{"compound": "Al₂Ga₃AsSb₄", "space_group": "Imm2", "system": "-0.75% uniaxial strain parallel to [010]", "method": "DFT-HSE06", "V/N [Å³ per atom]": 27.7}